DFT results

With r2SCAN+rVV10, we obtain for Ba₂BiMnSe₅ (Cmc2₁, No. 36) a cell volume per atom of 29.5 Å³/atom.
Calculations on Ti₄C₂AsTe (P-6m2, No. 187) with r2SCAN (remark: metallic, and in good metals electrons carry most of the heat) yield a K/μ of 1.58, a longitudinal wave velocity of 7.03 km/s, a S-wave velocity VS of 4.11 km/s, a Debye sound velocity vD of 4.56 km/s, a Debye temperature (ΘD) of 561 K and a theoretical minimum κL of 1.4 W/(m·K).
With r2SCAN, we obtain for YTiSi₃ (P6₃/mmc, No. 194) an average net Bader charge per Y atom of 1.74 e, an average net Bader charge per Ti atom of 1.16 e and an average net Bader charge per Si atom of -0.97 e.
With r2SCAN, we obtain for Zn₄In₂O₇ (P6₃/mmc, No. 194) an average net Bader charge per Zn atom of 1.29 e, an average net Bader charge per In atom of 1.95 e and an average net Bader charge per O atom of -1.29 e.
Calculations on MgScNpO₆ (P-31c, No. 163) with r2SCAN yield a cell volume per atom of 12.1 Å³/atom.
With r2SCAN+rVV10, we obtain for RbAg₂PSe₄ (I-42m, No. 121) an electric field gradient (EFG) Vzz at phosphorus nuclei of 0.56 ×10²¹ V/m², an EFG asymmetry (P) of 0.00, an electric field gradient (EFG) Vzz at selenium nuclei of 45.0 ×10²¹ V/m² and an EFG asymmetry (Se) of 0.53.
With r2SCAN, we obtain for Rh₂PtIn₃ (P-3m1, No. 164) a dip position in the reflection spectrum of 490 nm and a reflectivity at the dip wavelength of 36 %.
Calculations on Li₃Cr₂US₆ (C2/m, No. 12) with HSE06 yield a calculated energy band gap of 0.06 eV.